| Compound | Symmetry | Functional | States at the Fermi level per eV per atom of its element (Sc 3d) | States at the Fermi level per eV per atom of its element (Ru 4d) | States at the Fermi level per eV per atom of its element (Cu 3d) | States at the Fermi level per eV per atom of its element (In 5s) | States at the Fermi level per eV per atom of its element (In 5p) |
|---|---|---|---|---|---|---|---|
| InCuRu2Sc4 | R-3m | DFT-r2SCAN | 0.50 | 0.37 | 0.19 | 0.055 | 0.57 |